Simulation summary

crystal & space group & system & method & result \\
\hline
monoclinic Si4C2SnGe & Pm & 3 + 3 superlattice & HSE03 & theoretical VBM–CBM gap 0.6 eV \\
ZrTe2 & - & ultrathin sheet, two layers, turned 180°, Te over Te & rev-vdW-DF2 & N(E) within ~0.2 eV of EF 0.301 states/eV per atom \\
tetragonal Zn2Co2Ru2SiGe & P-4m2 & 2 + 2 superlattice & GGA-PBEsol & cell volume per atom 12 Å^3/atom \\
tetragonal RuCr2NbN2 & P4mm & - & PET-OMat-S (machine-learned potential) & cell volume per atom 11 Å^3/atom \\